Computed values

| Compound | Case | Functional | Remark | Result |
|---|---|---|---|---|
| Si-terminated Mo$_{3}$Si(110) with 14.8 F per nm² preadsorbed plus a further adsorbed F atom | 1.35 nm² surface supercell | rev-vdW-DF2 | the surface itself rearranges; the layer has a lower arrangement that the search missed; may include a further rebuilding of the surface | net charge of the adsorbed species by Bader analysis -0.83 e; change in work function due to adsorption -0.05 eV; maximum harmonic vibrational wavenumber of the adsorbate 516 cm^-1 |
| Rh(CH2CHCH2)(CO)2 adsorbed on Rh(211) precovered with 7.5 NH per nm² | 1.07 nm² cell | rev-vdW-DF2 | the layer rearranges into a higher form than its reference, and a lower one may exist | net charge of the adsorbed species by Bader analysis -0.52 e; change in work function due to adsorption 0.54 eV; maximum harmonic vibrational wavenumber of the adsorbate 3038 cm^-1 |
| SiH$_{3}$/C54-TiSi$_{2}$(111) (Si termination, I precoverage 6.6 nm⁻²) | 1.36 nm² surface supercell | rev-vdW-DF2 | the surface itself rearranges | net charge of the adsorbed species by Bader analysis -0.04 e; change in work function due to adsorption 0.02 eV; maximum harmonic vibrational wavenumber of the adsorbate 2159 cm^-1 |
| CH$_{3}$CHOH(ads) on CH$_{2}$CHCH$_{2}$-precovered Ir(111) with a CH$_{2}$CHCH$_{2}$ areal density of 2.9 × 10^14 cm⁻² | 1.03 nm² surface supercell | rev-vdW-DF2 | - | net charge of the adsorbed species by Bader analysis -0.12 e; change in work function due to adsorption 0.03 eV; maximum harmonic vibrational wavenumber of the adsorbate 3441 cm^-1 |
| MoH2Cp2 adsorbed on Si-terminated tetragonal MoSi2(112) precovered with 7.3 H per nm² | 1.65 nm² cell | rev-vdW-DF2 | the surface itself rearranges | net charge of the adsorbed species by Bader analysis 0.23 e; change in work function due to adsorption -1.45 eV; maximum harmonic vibrational wavenumber of the adsorbate 3166 cm^-1 |
| SiH$_{2}$I on the Si-terminated (10$\bar{1}$2) surface of NbSi$_{2}$ precovered with 16.3 F/nm² | 1.53 nm² surface supercell | rev-vdW-DF2 | the surface itself rearranges; the layer rearranges into a higher form than its reference, and a lower one may exist; an adsorbed state may be short-lived; the layer has a lower arrangement that the search missed; may include a further rebuilding of the surface | net charge of the adsorbed species by Bader analysis 0.17 e; change in work function due to adsorption -0.26 eV; maximum harmonic vibrational wavenumber of the adsorbate 2158 cm^-1 |
| (CH3)2NNH2 on Mo(110) with 10.7 preadsorbed F atoms per nm² | 1.12 nm² cell | rev-vdW-DF2 | the layer rearranges into a higher form than its reference, and a lower one may exist; the layer has a lower arrangement that the search missed | net charge of the adsorbed species by Bader analysis 0.26 e; change in work function due to adsorption -1.05 eV; maximum harmonic vibrational wavenumber of the adsorbate 3290 cm^-1 |
| iPr-amd adsorbed on Al/Cu-terminated θ-CuAl2(101) | iPr-amd: N,N'-diisopropylacetamidinate | rev-vdW-DF2 | - | net charge of the adsorbed species by Bader analysis -0.95 e; ΔΦ (after minus before adsorption) at one adsorbate per 1.88 nm² -0.73 eV; maximum harmonic vibrational wavenumber of the adsorbate 3098 cm^-1 |
| SiH3CH3 adsorbed on Si-terminated PtSi(011) (axes b < a < c) precovered with 3.8 CH2CHCH2 per nm² | 1.58 nm² cell | rev-vdW-DF2 | - | net charge of the adsorbed species by Bader analysis -0.01 e; change in work function due to adsorption 0.10 eV; maximum harmonic vibrational wavenumber of the adsorbate 3024 cm^-1 |
| WCl5 adsorbed on hydroxylated β-Ga2O3(010), with 5.8 terminal OH and 5.8 bridging OH per nm² | coverage 0.73 per nm², intact | r²SCAN+rVV10 | a bond of the surface opens | net charge of the adsorbed species by Bader partitioning -0.46 e; ΔE$_{vac}$ on adsorption 0.85 eV; absolute value of the Hirshfeld magnetic moment on the adsorbate 1.03 μ_B |
| CH$_{3}$ on chd-precovered Ru(10$\bar{1}$5) (1.2 chd/nm²) | 1.69 nm² cell, chd: 1,3-cyclohexadiene | rev-vdW-DF2 | - | net charge of the adsorbed species by Bader analysis -0.30 e; change in work function due to adsorption -0.07 eV; maximum harmonic vibrational wavenumber of the adsorbate 2987 cm^-1 |
| SiFCH$_{3}$* on Si-terminated Mo$_{5}$Si$_{3}$(110) | - | rev-vdW-DF2 | - | net charge of the adsorbed species by Bader analysis -0.07 e; ΔΦ (after minus before adsorption) at one adsorbate per 1.01 nm² 0.03 eV; maximum harmonic vibrational wavenumber of the adsorbate 3017 cm^-1 |
| Ni(CH2CHCH2)Cp adsorbed on Si-terminated NiSi2(111) precovered with 15.6 Si per nm² | 1.15 nm² cell | rev-vdW-DF2 | - | net charge of the adsorbed species by Bader analysis -0.61 e; change in work function due to adsorption -0.50 eV; maximum harmonic vibrational wavenumber of the adsorbate 3157 cm^-1 |
| NH$_{3}$ on Al/Ni-terminated NiAl(110) with 6.4 preadsorbed NH per nm² | 0.94 nm² surface supercell | rev-vdW-DF2 | the surface itself rearranges | net charge of the adsorbed species by Bader analysis -0.05 e; change in work function due to adsorption -0.90 eV; maximum harmonic vibrational wavenumber of the adsorbate 3407 cm^-1 |
| C2H6 adsorbed on bare θ-TaN(0001), ending in Ta | coverage 1.12 per nm², intact | r²SCAN+rVV10 | the surface is metastable, as it has a lower form | net charge of the adsorbed species by Bader partitioning -0.08 e; adsorbate-induced work function change -0.71 eV |
| SiHI2 adsorbed on Si-terminated tetragonal WSi2(112) precovered with 4.0 N(CH3)2 per nm² | 1.24 nm² cell | rev-vdW-DF2 | - | net charge of the adsorbed species by Bader analysis -0.24 e; change in work function due to adsorption 0.57 eV; maximum harmonic vibrational wavenumber of the adsorbate 2135 cm^-1 |
| Ta(NMe2)5 adsorbed on bare TiN(111), ending in Ti | coverage 0.68 per nm², intact | r²SCAN+rVV10 | the slab's magnetism is unchecked; the slab's magnetism is probably much exaggerated; at best metastable, as a reacted form is lower in r2SCAN+rVV10 | net charge of the adsorbed species by Bader partitioning -0.34 e; adsorbate-induced work function change -1.43 eV; absolute value of the Hirshfeld magnetic moment on the adsorbate 0.73 μ_B |
| octafluorocyclobutane adsorbed on fluorinated bixbyite In2O3(111), with 3.4 bridging F per nm² | coverage 0.56 per nm², intact | r²SCAN+rVV10 | - | net charge of the adsorbed species by Bader partitioning -0.03 e; ΔE$_{vac}$ on adsorption -0.16 eV |
| Zr(cyclo[CCHCHCHCH])Cl3 adsorbed on Si-terminated ZrSi2(021) (axes c < a < b) | - | rev-vdW-DF2 | - | net charge of the adsorbed species by Bader analysis -0.91 e; ΔΦ (after minus before adsorption) at one adsorbate per 0.92 nm² -0.27 eV; maximum harmonic vibrational wavenumber of the adsorbate 3141 cm^-1 |
| cyclo-C(CH$_{3}$)(NCH$_{3}$)N(CH$_{3}$)Si adsorbed on Ni(111) | - | rev-vdW-DF2 | a bond is so stretched that an adsorbate may be little more than its pieces; some starts fell apart, so it may be short-lived | net charge of the adsorbed species by Bader analysis 0.12 e; ΔΦ (after minus before adsorption) at one adsorbate per 0.85 nm² -1.38 eV; maximum harmonic vibrational wavenumber of the adsorbate 3003 cm^-1 |
| Zr(NMe2)4 adsorbed on β-Si3N4(0001) with 6.0 OH and 6.0 NH per nm² | adsorbed as the whole molecule, 0.67 per square nanometre | r²SCAN+rVV10 | the surface is metastable, as it has a lower form; at best metastable, as a reacted form is lower in r2SCAN+rVV10 | net charge of the adsorbed species by Bader partitioning 0.15 e; ΔE$_{vac}$ on adsorption -1.26 eV |
| SiHMe3 adsorbed on fluorinated wurtzite ZnO(10-10), with 11.9 F per nm² | adsorbed as the whole molecule, 0.75 per square nanometre | r²SCAN+rVV10 | the surface is metastable, as it has a lower form | net charge of the adsorbed species by Bader partitioning 0.13 e; ΔE$_{vac}$ on adsorption -0.61 eV |
| ZrCp(NMe2)3 adsorbed on bare GaN(10-10) | coverage 0.55 per nm², intact | r²SCAN+rVV10 | partly dissociated, with a bond stretched by over 18% | net charge of the adsorbed species by Bader partitioning 0.16 e; ΔE$_{vac}$ on adsorption -0.94 eV |
| Al(C2H5)F adsorbed on Al-terminated Ni2Al3(10-11) | - | rev-vdW-DF2 | - | net charge of the adsorbed species by Bader analysis -0.47 e; ΔΦ (after minus before adsorption) at one adsorbate per 1.21 nm² 0.16 eV; maximum harmonic vibrational wavenumber of the adsorbate 2977 cm^-1 |
| H$_{2}$ on the Si-terminated IrSi(011) surface (axes b < a < c) with a precoverage of 12.7 F per nm² | 1.57 nm² surface supercell | rev-vdW-DF2 | the surface itself rearranges; the layer rearranges into a lower form than its reference; an adsorbed state may be short-lived; the layer has a lower arrangement that the search missed; the search may have missed a lower arrangement of the layer; may include a further rebuilding of the surface; the layer is metastable | net charge of the adsorbed species by Bader analysis 0.01 e; change in work function due to adsorption 0.01 eV; maximum harmonic vibrational wavenumber of the adsorbate 4297 cm^-1 |
| ZnEt2 adsorbed on Cu(100), with half a layer of Cl in fourfold hollows (c(2×2)) | adsorbed as the whole molecule, 0.99 per square nanometre | r²SCAN+rVV10 | - | net charge of the adsorbed species by Bader partitioning 0.03 e; adsorbate-induced work function change -0.05 eV |
| hexafluorobutadiene adsorbed on Ge(100)-(2×1), with one OH and one H on each dimer, and every OH on the same side of the row | adsorbed as the whole molecule, 0.78 per square nanometre | r²SCAN+rVV10 | at best metastable, as a reacted form is lower in r2SCAN+rVV10 | net charge of the adsorbed species by Bader partitioning -0.03 e; ΔE$_{vac}$ on adsorption -0.02 eV |
| Ru(Me-amd)2(CO)2 adsorbed on Al-terminated RuAl(100) precovered with 1.9 Me-amd per nm² | 1.61 nm² cell, Me-amd: N,N'-dimethylacetamidinate | rev-vdW-DF2 | - | net charge of the adsorbed species by Bader analysis -2.22 e; change in work function due to adsorption -0.09 eV; maximum harmonic vibrational wavenumber of the adsorbate 3046 cm^-1 |
| adsorbed SiH$_{3}$SiH on Ni–Si-terminated NiSi(010) (lattice constants ordered b < a < c) | - | rev-vdW-DF2 | - | net charge of the adsorbed species by Bader analysis 0.13 e; ΔΦ (after minus before adsorption) at one adsorbate per 1.16 nm² -0.13 eV; maximum harmonic vibrational wavenumber of the adsorbate 2125 cm^-1 |
| HI adsorbate on delta-Ni$_{2}$Si(100) indexed with b < a < c, Ni termination, precovered with I at 6.7 nm⁻² | 1.05 nm² surface supercell | rev-vdW-DF2 | - | net charge of the adsorbed species by Bader analysis 0.10 e; change in work function due to adsorption 0.01 eV; maximum harmonic vibrational wavenumber of the adsorbate 1537 cm^-1 |
| atomic H adsorbed on Al-terminated γ-TiAl(110) precovered with 3.7 CH3CH(CH3)O per nm² | 1.37 nm² surface supercell | rev-vdW-DF2 | the search may have missed a lower arrangement of the layer | net charge of the adsorbed species by Bader analysis -0.79 e; change in work function due to adsorption -0.04 eV; maximum harmonic vibrational wavenumber of the adsorbate 1212 cm^-1 |
| Al(CH3)3 adsorbed on Al-terminated Al3Ta(110) precovered with 15.1 F per nm² | 1.4 nm² cell | rev-vdW-DF2 | the surface itself rearranges; the layer rearranges into a lower form than its reference; the layer has a lower arrangement that the search missed; the search may have missed a lower arrangement of the layer; may include a further rebuilding of the surface | net charge of the adsorbed species by Bader analysis 0.16 e; change in work function due to adsorption -0.80 eV; maximum harmonic vibrational wavenumber of the adsorbate 3102 cm^-1 |